crystal  symmetry  method  refractive index at long wavelengths  electronic permittivity  refractive index at 589 nm  birefringence at long wavelengths  birefringence at 589 nm  Abbe number
Fr2HfTe3O12  R-3m  r2SCAN shifted to the HSE06 gap  1.89  3.59  1.93  0.041  0.047  32